HSE06 hybrid DFT predicts that α-lithium aluminate (#166) has a calculated E_gap of 8.3 eV.